Computed values

| Crystal | Space group | Case | Theory | Remark | Result |
|---|---|---|---|---|---|
| amorphous indium gallium zinc oxide with an atomic ratio of In:Ga:Zn = 3:2:1 | - | In atom (bonded to 5 O at 2.00 to 2.32 Å), quenched, defect-free, sample ID 5 | r2SCAN with semicore states | such values missed their lab check, which had only other elements; a learned potential made the glass | C_Q(¹¹⁵In) -317 MHz |
| amorphous HfO2 with 6.7 OH per nm² | - | Cl atom (bonded to Si; accepting 2 H bonds from O) of intact adsorbed SiH3Cl, coverage 0.84 per nm² | HSE06 ΔSCF on r2SCAN+rVV10 geometries | not checked against measurements; one small patch, and a learned potential made the glass; at best metastable, as a reacted form is lower | Cl 2p3/2 binding energy minus that of Cl bonded to Si in gaseous SiH3Cl -3.51 eV |
| thermal atomic layer deposition of NiSi on NiSi(010) (Ni/Si-terminated, axes b < a < c), first dose Ni(CO)4, second dose SiH3CH3 | - | doses: 10 Pa for 2 s then 100 Pa for 10 s, with 5 s purges | a mean-field microkinetic model on r2SCAN+rVV10//rev-vdW-DF2 (worse than guessing on published processes) | this model missed its lab check; growth from the precursor alone may be false; the model has no sink for the precursor's carbon, so any that stays limits growth; saturation is unsure, as dense layers rebuild the surface; unlimited, CVD-like growth from an endless supply of gas, off the film's composition, with solid C favoured; the cycles swing, perhaps falsely, and their mean is taken | net number of Ni atoms deposited per unit area per cycle at 400 °C 1.1 atoms/nm²; net number of Si atoms deposited per unit area per cycle at 400 °C 2.1 atoms/nm² |
| first transition state in the aqueous cleavage of the Si-C bond of Si(OH)F2-CH2SiH3 (a cluster model of SiC or SiCO) by F⁻ with NH4⁺ | - | 3 further explicit waters, etchant at 1 mol/L, its parts already together, associative path; at this point: Si-F forms | ωB97M-V/SMD//B3LYP-D4 | - | Wiberg bond index (WBI) for the Si-C bond to the departing group 0.79; intrinsic atomic orbital (IAO) charge on the Si center 1.93 e; q_IAO(leaving C) -1.14 e; Si-F Wiberg bond order (forming bond) 0.15 |
| amorphous indium gallium zinc oxide with an atomic ratio of In:Ga:Zn = 1:3:2 | - | O atom (of a hydroxyl; neighbours Ga at 1.87 Å (which has 4 O), In at 2.20 Å (5 O); H at 0.975 Å; 0.97 Å from the defect) at interstitial H (charge +1; as a hydroxyl; nearest metals Ga at 2.4 Å, In at 2.6 Å, Ga at 2.7 Å, Zn at 2.9 Å and Ga at 3.2 Å) | r2SCAN | not checked against measurements; a learned potential made the glass; without the cell's charged background, about 0.2 eV higher per unit of positive charge; with the core hole its sign may differ | initial-state O 1s core-level binding energy shift relative to the O average in the defect-free film 0.96 eV; initial-state contribution to the O 1s binding energy shift, referenced to the same atom with no defect present 1.42 eV |
| MgO | Fm-3m | vacancy of O, net spin 1 μB at charge +1 and 0 μB at charge 0 | r2SCAN + one-dimensional multiphonon theory with HSE06 coupling | other routes probably dominate; such values missed their lab check badly, and real capture can be far faster | electron capture cross-section σ_n at 300 K via direct multiphonon emission, defect charge q = +1 before capture 1.7e-16 cm²; hole capture cross section by direct multiphonon emission at 300 K for the defect in charge state 0 1.3e-24 cm² |
| ZrSSe (Se-Zr-S upward) on PtSe2, AbC AcB stacked heterobilayer | - | stacking sequence read from the bottom up, capital letters denote anions, lattice-matched by strain | LDA | not checked against measurements; rough, as the gap is nearly or fully closed | calculated band-gap energy 0.10 eV |
| an O vacancy with added F near the interface of SiO2 on Si0.75Ge0.25(001) strained to Si | - | 0.4 Å into the amorphous SiO2 from interface 1 | HSE06 | one site in one model; its depth differs with its charge | net spin polarization N↑ − N↓ in charge state 0 1 Bohr magnetons; nearest-neighbor distance of the F atom, to Si, charge state 0 1.578 Å; IAO charge on the fluorine atom (q = 0) -0.54 e; largest atomic Hirshfeld spin population, on Si, charge state 0 0.54 Bohr magnetons |
| bare AlN(10-10) | - | C atom (bonded to O and Co) of intact adsorbed CoCp(CO)2, coverage 1.08 per nm² | HSE06 ΔSCF on r2SCAN+rVV10 geometries | not checked against measurements; less sure, as electrons probably drifted into a level that the hole pulls down | core-level C 1s binding-energy shift (relative to C bonded to O and Co in gaseous CoCp(CO)2) -0.89 eV |
| surface reaction H2(ads) + F(ads) → HF(ads) + H(ads) on Ir(211) bearing 14.6 preadsorbed F per nm² | - | 1.09 nm² surface supercell | harmonic transition-state theory on rev-vdW-DF2 | this method missed its lab check on clean surfaces' barriers; an adsorbed state may be short-lived; the layer rearranges into a lower form than its reference; the layer has a lower arrangement that the search missed; the layer rearranges into a higher form than its reference, and a lower one may exist | log10 of the reverse rate constant in s⁻¹ at 300 °C, per site at unit coverages -1.5 |
| amorphous Ga-Zn oxide (Ga:Zn = 1:2) | - | Ga atom (bonded to 4 O at 1.81 to 1.89 Å) (the lower in coupling of 2 such), defect-free, quenched sample 4 | r2SCAN with semicore states | such values missed their lab check; a learned potential made the glass | ⁷¹Ga quadrupolar coupling constant C_Q -13.5 MHz |
| α-cristobalite SiO2(101) with 4.9 F per nm² | - | ligand transfer F* + HBr → Br* + HF, which hands Br to a top Si atom (originally bonded to 3 O and 1 F), 1.63 nm² cell | r2SCAN+rVV10 | - | d_Br-Si (new bond, product) 2.17 Å |
| (0001)-oriented β-Si3N4 with 6.0 NH2 and 6.0 NH surface species per nm² | - | band of the antisymmetric N-H stretch of weakly hydrogen-bonded NH2 bonded to Si (3 modes per cell) at the reacting site before the step N-H* + Ru(EtCp)(dmpd) → N-Ru(EtCp)* + Hdmpd (dmpd = 2,4-dimethylpentadienyl), 1.5 nm² supercell | PBEsol | not checked against measurements | out-of-plane IR intensity per cell 23 km/mol |
| clean GaN(10-10) | - | N atom (bonded to N and O) of intact adsorbed N2O, adsorbed at an areal density of 1.01/nm² | r2SCAN on r2SCAN+rVV10 geometries | - | ground-state Bader charge of N 0.17 e |
| gaseous Sn(tBu) | - | name: (tert-butyl)tin | binary-encounter-Bethe (BEB) theory on G0W0 levels//ωB97X-D3(BJ) | this method missed its lab check | maximum total ionisation cross section by electron impact 17.3 Å² |
| amorphous indium gallium oxide with an atomic In:Ga ratio of 1:5 | - | O atom (of a hydroxyl; neighbours Ga at 1.89 Å (which has 4 O), Ga at 1.91 Å (5 O); H at 0.972 Å; 0.97 Å from the defect) at interstitial H (charge -1; as a hydroxyl; nearest metals Ga at 2.5 Å, Ga at 2.6 Å, Ga at 2.8 Å, Ga at 3.0 Å and Ga at 3.2 Å) | r2SCAN | such values missed their lab check; a learned potential made the glass; metals trap two of the electrons, and in HSE06 such forms are almost never as stable as charge +1; includes a lasting rearrangement of the glass | ¹⁷O C_Q 7.04 MHz; η (EFG) 0.81 |
| WSe2, 6 layers, stacking AbA BcB AbA BcB CaC AbA | - | bottom-up stacking notation, uppercase anions | r2SCAN+rVV10 | not checked against measurements | valence-band maximum (VBM) at Γ vs. vacuum above the slab -5.139 eV; layer 1 contribution to the VBM (layers counted from the bottom) 1 %; layer 2 contribution to the VBM (layers counted from the bottom) 4 %; layer 3 contribution to the VBM (layers counted from the bottom) 12 %; layer 4 contribution to the VBM (layers counted from the bottom) 29 %; layer 5 contribution to the VBM (layers counted from the bottom) 40 % |
| non-polar orthorhombic (Pbcn) HfO2 with Sc on 12.5% of the cation sites and W on 6.25% of the cation sites | - | stress-free, one quasi-random Hf26Sc4W2O64 cell | r2SCAN+rVV10 | - | effective coordination number (ECN) of O 2.8; mean bond length of oxygen atoms 2.057 Å |
| gaseous Sn(tBu)(NMe2) | - | name: (tert-butyl)(dimethylamido)tin | binary-encounter-Bethe (BEB) theory on G0W0 levels//ωB97X-D3(BJ) | not checked against measurements | electron energy at the ionization cross section maximum 68 eV |
| fluorinated monoclinic ZrO2(-111), with 18.0 F per nm² | - | ligand transfer F* + AlCl(CH3)2 → Cl* + AlF(CH3)2, which hands Cl to a top Zr atom (originally bonded to 5 F and 3 O; already with 2 Cl in place of as many F), 1.33 nm² cell | r2SCAN+rVV10 | the ligand ends on another atom; the starting surface has a lower form; the surface is metastable, as it has a lower form | change in zero-point energy from the separated reactants to the separated products -0.01 eV |
| zincblende Si0.5Ge0.5 | - | Ta atom occupying a Si lattice site, an ordered alloy, charge -1, spin 1, about Td symmetry, nucleus: Ge with 3 Si at 2.39 Å and 1 Ta at 2.52 Å, 2.52 Å from the atom with the most spin, mean of 4 alike | r2SCAN on HSE06 geometries | - | net spin within the atom's Voronoi cell 0.041 electrons |
| β-Ga2O3 | - | Cl interstitial defect | HSE06 | a lower state may be missing; the carriers may be the host's own; a charge may not be stable; the host's gap may be too narrow; this method missed its lab check | (+3/+1) thermodynamic transition level above the valence band edge 0.59 eV; (+3/+1) thermodynamic transition level below the conduction band edge 3.62 eV |
| non-crystalline As2Se3 | - | reaction As-Se + HCl → As-Cl + H-Se of one molecule with one As-Se bond, arithmetic mean across 3 typical bonds | r2SCAN+rVV10 | this method missed its lab check on reaction energies; a learned potential made the glass; many such bonds gave no path; at some sites it includes a lasting rearrangement of the glass | ΔE_r with respect to the isolated gas molecule and the empty glass host (exothermic if < 0) 0.33 eV |
| hexagonal Mo1 P1 | P-6m2, hexagonal | Y diffusing by the vacancy mechanism, substitutional on the Mo site, paired with a Mo vacancy, chemical potentials limited by the elemental phases or spontaneous vacancy formation, competing compounds neglected | optB86b-vdW on r2SCAN geometries | the same calculation in r2SCAN missed its lab check; a structure wasn't relaxed in its final electronic state; diffusion in real samples may be far faster | Mo-rich activation energy for diffusion via equilibrium vacancies 5.99 eV; P-rich activation energy for diffusion via equilibrium vacancies 4.62 eV |
| O interstitial near the amorphous Al2O3/amorphous SiO2 interface | - | within amorphous Al2O3, 2.0 Å off interface 1, attached to 3 Al in charge state q = +2, to 4 Al in charge state q = -2 | HISS | one site in one model; a metastable level in HSE06; includes a wider rearrangement of the stack; the defect moves or rebonds away from this site; not converged with the cell's size; the same calculation in HSE06 missed its lab check | Fermi level above the amorphous Al2O3 VBM at which charge states +1 and 0 have equal formation energy 1.79 eV; Fermi level above the amorphous Al2O3 VBM at which charge states 0 and -1 have equal formation energy 2.49 eV |
| surface reaction SiH2N(CH3)2_ads → SiHN(CH3)2_ads + H_ads on Ti5Si3(0001), Si/Ti termination | - | - | optB88-vdW//rev-vdW-DF2 | the same calculation in rev-vdW-DF2 missed its lab check; the program warned about an electronic state | forward barrier E_a,fwd, referenced to the adsorbed reactant 0.42 eV |
| orthorhombic Si2 Ti1 | Cmcm, orthorhombic | free-standing (001) nanofilm (thickness 1.07 nm), 6 atomic layers thick, [1-10] transport direction, T = 300 K | RPBE on rescaled r2SCAN geometries | not checked against measurements | ballistic conductance per width G/W at -0.2 eV relative to the Fermi level 5.70 G₀/nm; ballistic conductance per width G/W at -0.1 eV relative to the Fermi level 4.71 G₀/nm; ballistic conductance per width G/W at +0.1 eV relative to the Fermi level 3.27 G₀/nm; ballistic conductance per width G/W at +0.2 eV relative to the Fermi level 3.31 G₀/nm |
| a single Zn adatom on Si(100)-(2×1), with one OH and one H on each dimer, and every OH on the same side of the row | - | - | r2SCAN+rVV10 | - | d_TS(ad–H), shortest, lowest-barrier hop 2.94 Å; elevation above the unadsorbed surface's outermost atom at the activated state of the easiest hop 1.60 Å; QTAIM (Bader) charge at the saddle point of the lowest-barrier hop 0.02 e; magnitude of the adatom's Hirshfeld spin moment at the transition state of the lowest-barrier hop 0.00 Bohr magnetons |
| step Ru(acac)2(CO)2* → Ru(acac)(CO)2* + acac* on an Ru(10-15) slab carrying 5.9 preadsorbed Si per nm² | - | 1.69 nm² cell, acac: acetylacetonate | r2SCAN+rVV10//rev-vdW-DF2 | the same calculation in rev-vdW-DF2 missed its lab check on clean surfaces' barriers; the clean surface was searched harder than the layer; DFT didn't follow the whole path; the clean surface's value is doubtful; it binds differently on the clean surface | ΔΔE_TS (covered − clean, each vs. gas phase) 2.60 eV |
| a free-standing (11-20) film of 8 cation layers cut from hexagonal (P-3m1) La2O3 | - | indexed on a 3.9 × 3.9 × 6.1 Å cell, with 2 H2O taken up on each face per 41 Å² cell | LDA on r2SCAN+rVV10 geometries | not checked against measurements | energy referenced to the bulk hexagonal (P-3m1) phase and gaseous H2O at 0 K -45.8 meV per cation |
| P on O's site in free-standing monolayer BiOCl | - | - | HSE06 | a further charge may be stable | lowest-energy charge state for a mid-gap Fermi level 2 e; upper end of the range of stable charges 2 e; minimum stable defect charge q_min -1 e |
| BCl3 adsorbed on a free monolayer of MoSe2 | - | coverage 0.66 per nm², intact | r2SCAN+rVV10 | not checked against measurements | adsorbate binding energy E_b (more negative = stronger binding) -0.36 eV |